1. dissociative ionization of gas-phase GeFCl3 by electron impact to give GeCl3⁺ + F + 2e⁻: PBE0-D3(BJ)//ωB97X-D3(BJ) (remark: not checked against measurements) 0 K thermochemical limit for the reaction 13.43 eV